Simulation summary

## TiS2I2, 2D sheet
HSE06 results
CBM depth below vacuum: 4.66 eV

## Sn4Au3 (100) surface (space group C2/m), 7.5 Å thin film
vdW-DF3-opt2 results
computed band gap: 0.00 eV

## WPt3 (space group Pmmn), (100) surface, 6.8 Å film
r²SCAN results
vacuum work function: 5.26 eV

## AlCo3Sc2 (10-10) surface (space group P63/mmc), 13.0 Å thin film
HSE06 results
remark: doubtful
vacuum work function: 3.49 eV

## Fe (iron) (space group Fm-3m), lithium at a substitutional site, sublattice concentration 1/27
HSE12s results
density of electronic states g(E) within roughly 0.4 eV on either side of the Fermi level: 0.497 states/eV per atom
spin polarisation in the vicinity of the Fermi level: -65.30 %
maximum atom-resolved spin moment: 3.416 μB

## Be2MgTe3 (010) surface (space group Cc), 12.6 Å thin film
HISS results
ionization potential: 6.06 eV

## GaNi5Se2 (space group I4/mmm), 2D sheet, 2L
r²SCAN results
computed band gap: 0.00 eV

## Cu4AgTb (space group F-43m), substitutional lithium impurity at the silver site, sublattice concentration 1/4
HSE06 results
density of electronic states g(E) within roughly 0.4 eV on either side of the Fermi level: 0.713 states/eV per atom
spin polarisation in the vicinity of the Fermi level: -47.35 %
net spin magnetisation per cell: 25.05 μB
maximum atom-resolved spin moment: 6.051 μB

## SnNi2Te2 (space group P63/mmc), 2D sheet, thickness 1 layer
LDA results
density of electronic states g(E) within roughly 0.2 eV on either side of the Fermi level: 0.545 states/eV per atom

## Ag8Si (space group C2/m)
PBEsol results
remark: doubtful
density of electronic states g(E) within roughly 0.4 eV on either side of the Fermi level: 0.262 states/eV per atom

## Ga3Pt4ScLa2 (space group P-4m2), neutral gallium-on-platinum antisite (site 2 of 3), pure-element reservoirs, 30-atom supercell
MACE-MPA-0 (machine-learned potential) results
defect formation enthalpy ΔHf: 0.92 eV

## ZnRuSrP (space group P4/nmm)
PET-OMat-S (machine-learned potential) results
lowest Γ-point phonon frequency excluding acoustic modes (imaginary reported as negative): 37.51 cm-1